Calculated properties

| compound | case | method | remark | log10 of the rate per bond in s⁻¹ (in equilibrium with the gas at 1 bar, 25 °C) |
|---|---|---|---|---|
| vitreous Y<sub>2</sub>Si<sub>2</sub>O<sub>7</sub> | reaction Si-O + H2O → Si-OH + H-O of one molecule with one Si-O bond, single typical site, bond length 1.66 Å, target Si coordination: 4 O, leaving O coordination: 1 Si and 2 Y, angles to the bond at O: 99°, 126° | transition-state theory on r2SCAN+rVV10 | not checked against measurements; a learned potential made the glass; other bonds change too; may be several orders of magnitude too high; the search is unsure in glasses with a metal; rough, as the saddle's unstable mode wasn't resolved; a higher saddle may lie on the way; no tunnelling or back reaction | -16.9 |